First-principles data

Formula  Space group  System  Theory  Electron work function [eV]
NbRu3Al2  Cmmm  (010) surface plane, 12.7 Å film  PBE  4.7
tetrataenite (NiFe)  -  (110) surface plane, 3.5 Å film  PBEsol  4.8
TiVS2Se2  -  two-dimensional structure  PBE  5.3
W3Mo2Si10  Fmmm  (001) surface, 11.3 Å film  WC  4.2